First-principles data

[DFT-PBEsol] InGaN2 in R-3m, at p = 16 GPa: lattice constant a = 3.066 Å, lattice constant c = 15.11 Å, density = 8.604 g/cm³, mean distance to the nearest neighbour = 2.139 Å, shortest distance from Ga to its first shell of neighbours = 2.103 Å, longest distance from Ga to its first shell of neighbours = 2.103 Å